Calculated properties

Ca10SeSTe8 in C222; GGA-PBEsol; volume: 35.6 A^3/atom
MgRuIn in Amm2; HISS; average DOS within approximately ±0.2 eV of the Fermi level: 0.283 states/eV per atom
InGa2Sc3N6 in Amm2, (001) in-plane biaxial strain of -2%; HLE16; computed band gap Eg: 0.91 eV
MnCo2Pt8 in C2/m; r²SCAN (remark: doubtful: it includes the strain energy of another functional's geometry); heat of formation: -0.23 eV/atom
Mo3MnGa2C2 in P3m1; PET-OMat-S (machine-learned potential); volume: 12.9 A^3/atom
PbTa7O9 in P4/mmm; GGA-PBEsol; volume: 12.6 A^3/atom
Cs2LiCrH6 in P-3m1; HSE; computed band gap Eg: 4.82 eV
EuLiTeF in P4/nmm; SevenNet-l3i5 (machine-learned potential); heat of formation: -2.23 eV/atom
CsLi2I3 in P-4m2; HSE (remark: doubtful); directionally averaged hole effective mass (harmonic mean): 1.526 m0
BaCaMn4As4 in Pm, (001) in-plane biaxial strain of -1%; GGA-PBEsol; volume: 18.6 A^3/atom
CdI2-type silicon disulfide; RPA@r2SCAN; relative energy E_rel (reference: P6322 structure): -237.2 meV atom⁻¹
TiPdSi in P63mc; MACE-MPA-0 (machine-learned potential) (remark: doubtful: it relaxed to a cell whose proportions differ from the given one's by over 8%); heat of formation: -0.75 eV/atom
V4InC2As in P-6m2; RPA@r2SCAN; heat of formation: -0.50 eV/atom
CrO in P42/mmc, -2.4% biaxial strain in the (001) plane, other dimensions held; r²SCAN; electron effective mass m*: 0.84 m0
HfZr3Sb2P2 in P3m1, -1% biaxial strain in the (10-10) plane; HSE; average DOS within approximately ±0.2 eV of the Fermi level: 0.187 states/eV per atom; strain energy per atom: 2.829 meV atom⁻¹; average in-plane stress (tensile positive): -2.243 GPa
Mg2ZrNi4Ge in P4/mmm; r²SCAN; density: 6.689 g/cc; average nearest-neighbor distance: 2.588 angstrom; lattice parameter a: 4.250 angstrom; c lattice constant: 6.148 angstrom; average Ni-site bond length (14 nearest neighbors): 2.797 angstrom